First-principles data

transition-state theory on r2SCAN+rVV10 run on amorphous HfAl2O5, reaction Hf-O + H2 → Hf-H + H-O of one molecule with one Hf-O bond, at one 2.11 Å bond picked as typical, with the attacked Hf bonded to 7 O, and the leaving O to 2 Al and 1 Hf at angles of 100° and 101° to the bond (remark: not checked against measurements; a learned potential made the glass; other bonds change too; the attacked bond doesn't fully break; no tunnelling or back reaction) finished: common logarithm of the preexponential factor A in s⁻¹ (T = 25 °C, zero-point contribution included) = 12.8, common logarithm of the preexponential factor A in s⁻¹ (T = 400 °C, zero-point contribution included) = 12.6, common logarithm of the preexponential factor A in s⁻¹ (T = 900 °C, zero-point contribution included) = 12.4